First-principles data

crystal	symmetry	case	theory	result	measured
SrMg3Ag2	P6/mmm	-	PET-OMat-S (machine-learned potential)	polycrystalline shear modulus in the Voigt-Reuss-Hill approximation 17.67 GPa; Young's modulus (Voigt–Reuss–Hill average) 46.07 GPa; stiffness matrix element C11 54.98 GPa; stiffness matrix element C12 25.60 GPa; stiffness matrix element C13 30.89 GPa; stiffness matrix element C33 72.50 GPa	-
trigonal ordered Ba0.5Sr0.5O	P-3m1	2/2 SL	r2SCAN	polycrystalline shear modulus in the Voigt-Reuss-Hill approximation 37.75 GPa; Young's modulus (Voigt–Reuss–Hill average) 98.12 GPa; Poisson's ratio (Voigt–Reuss–Hill average) 0.300; longitudinal wave speed cL in a polycrystal 4.809 km/s; isotropic aggregate VS 2.572 km/s; elastic Debye temperature θD 322.3 K	-
Hf3Zr3Ru4Ir2	P4/mmm	1 + 1 superlattice	SevenNet-0 (machine-learned potential)	polycrystalline shear modulus in the Voigt-Reuss-Hill approximation 19.46 GPa; Young's modulus (Voigt–Reuss–Hill average) 56.48 GPa; stiffness matrix element C11 230.2 GPa; stiffness matrix element C12 160.6 GPa; stiffness matrix element C13 187.0 GPa; stiffness matrix element C33 200.5 GPa	-
orthorhombic ordered Hf3Sn0.5Ge0.5N	Amm2	1/1 SL	PET-OMat-S (machine-learned potential)	polycrystalline shear modulus in the Voigt-Reuss-Hill approximation 70.29 GPa; Young's modulus (Voigt–Reuss–Hill average) 182.6 GPa; highest Γ-point phonon frequency of the simulation cell 498.5 1/cm; Poisson's ratio (Voigt–Reuss–Hill average) 0.299; longitudinal wave speed cL in a polycrystal 4.412 km/s; isotropic aggregate VS 2.363 km/s	-
cubic Y2CdAg	Fm-3m	-	PET-OMAD-S (machine-learned potential)	polycrystalline shear modulus in the Voigt-Reuss-Hill approximation 21.96 GPa; Young's modulus (Voigt–Reuss–Hill average) 59.05 GPa; stiffness matrix element C11 78.55 GPa; stiffness matrix element C12 55.78 GPa; stiffness matrix element C44 34.01 GPa; highest Γ-point phonon frequency of the simulation cell 147.6 1/cm	-
rhombohedral ordered LiLuPdSi0.5Ge0.5	R3m	1/1 SL	SevenNet-0 (machine-learned potential)	polycrystalline shear modulus in the Voigt-Reuss-Hill approximation 10.63 GPa; Young's modulus (Voigt–Reuss–Hill average) 30.66 GPa; Poisson's ratio (Voigt–Reuss–Hill average) 0.442; longitudinal wave speed cL in a polycrystal 3.449 km/s; isotropic aggregate VS 1.115 km/s; elastic Debye temperature θD 148.6 K	-
wurtzite indium phosphide	P63mc	-	GFN1-xTB (tight binding)	polycrystalline shear modulus in the Voigt-Reuss-Hill approximation 25.60 GPa; Young's modulus (Voigt–Reuss–Hill average) 68.20 GPa; stiffness matrix element C11 103.5 GPa; stiffness matrix element C12 51.80 GPa; stiffness matrix element C13 43.16 GPa; stiffness matrix element C33 126.6 GPa	InP (F-43m): shear modulus = 34 GPa, Young's modulus = 89 GPa
hexagonal ordered Cs0.5K0.5BaSb	P-6m2	2/2 SL	HSE06	polycrystalline shear modulus in the Voigt-Reuss-Hill approximation 14.28 GPa; Young's modulus (Voigt–Reuss–Hill average) 35.33 GPa; Poisson's ratio (Voigt–Reuss–Hill average) 0.237; longitudinal wave speed cL in a polycrystal 2.977 km/s; isotropic aggregate VS 1.747 km/s; elastic Debye temperature θD 167.5 K	-